First-principles data

When Ti8CN7 (Cmmm) is calculated with PBEsol, the density of states within about 0.4 eV of the Fermi energy is 0.387 states/eV per atom. We ran PET-MAD-S 1.6+D3(BJ) (machine-learned potential) on HfSnS₄ (P2/m) (remark: without LO-TO splitting) and found that its highest optical phonon frequency at Γ is 339 cm⁻¹. We ran r2SCAN on AlSc₄InN₆ (C2/m) and found that its theoretical smallest valence-to-conduction band gap at the same k-point is 2.071 eV. We ran MACE-MPA-0 (machine-learned potential) on Hf3ZrO8 (Cmmm) (at 5 GPa) and found that its cell volume per atom is 11 Å^3/atom.